According to DD-PBE0 on HSE06 geometries, substitutional tantalum on the hafnium site neighboring substitutional strontium on the hafnium site in monoclinic HfO2 (charge 0, spin 1/2, about C1 symmetry, nucleus: Hf with 7 O at 1.97 to 2.41 Å, 2.09 Å from the atom with the most spin) has a spin density integrated over the atom's Voronoi cell of -0.013 electrons.